First-principles data

Substitutional Cl on the C site (Cl_{C}) in 3C-silicon carbide (F-43m, #216) (charge +3) was studied in PBEsol (remark: from a small supercell, whose images affect the defect strongly), where its Cl-Si bond length (4 nearest Si atoms) equals 2.27 Å and its force constant k of the Cl–Si stretch (4 nearest Si atoms) equals 3.2 eV/Å².